Calculations on NO/α-cristobalite SiO₂(101), surface groups: 2.4 OSiMe3 nm⁻² + 2.4 OH nm⁻² (associative (non-dissociative) adsorption at 0.61 nm⁻²) with r2SCAN+rVV10 (remark: one of several forms of this termination; at best metastable, as a reacted form is lower in r2SCAN+rVV10) yield a deformation energy of the surface of 0.02 eV, a deformation energy of the adsorbate of 0.00 eV, an interaction energy of the deformed adsorbate and surface of -0.28 eV, a nonlocal dispersion term of the adsorption energy of -0.14 eV, a zero-point energy change on adsorption of 0.02 eV and a highest harmonic wavenumber of the adsorbate of 1961 cm-1.
Calculations on MeSH adsorbed on bare α-Al2O3(0001) (associative (non-dissociative) adsorption at 0.73 nm⁻²) with r2SCAN+rVV10 yield a deformation energy of the surface of 0.26 eV, a deformation energy of the adsorbate of 0.01 eV, an interaction energy of the deformed adsorbate and surface of -1.60 eV, a nonlocal dispersion term of the adsorption energy of -0.21 eV, a zero-point energy change on adsorption of 0.06 eV and a highest harmonic wavenumber of the adsorbate of 3160 cm-1.
Calculations on SiMe4 adsorbed on bare Si(100), with buckled dimers (p(2×2)) (coverage 0.85 per nm², intact) with r2SCAN+rVV10 yield a deformation energy of the surface of 0.01 eV, a deformation energy of the adsorbate of 0.02 eV, an interaction energy of the deformed adsorbate and surface of -0.51 eV and a nonlocal dispersion term of the adsorption energy of -0.29 eV.